1. ZrNbN2 in P-6m2, #187, (11-20) facet, film thickness 9.2 Å: DFT-PBE WF 3.79 eV
2. TaNb3Sb4 in Cm, #8, zirconium replacing niobium (Zr_Nb) (site 2 of 4), 1 out of 12: DFT-r2SCAN (remark: doubtful: it includes the strain energy of another functional's geometry) substitution energy E_sub -0.98 eV
3. GaB3As4 in P-43m, #215: GW (G₀W₀@PBE) calculated energy band gap 0.99 eV
4. Au2AlSn in P-6m2, #187, (11-20) facet, film thickness 6.1 Å: SevenNet-0 (machine-learned potential) surface energy γ 0.50 J/m2
5. ZrO2 in P42/nmc, F substituting for O, 1 in 16: DFT-PBEsol substitution energy E_sub 1.62 eV
6. In6Ga6TeS2Se9 in P31m, #157: PET-OMAD-S+D3(BJ) (machine-learned potential) formation energy -0.45 eV/atom
7. Ge2Sn6PO15 in Pmm2: DFT (LDA) max. atomic spin moment ms 0.281 μB
8. 1T-TiSe2, neutral selenium vacancy (V_Se), calculated in a cell of 27 atoms: PBE+D3(BJ) mean density of states in a window of roughly ±0.4 eV centred on EF 0.412 states/eV per atom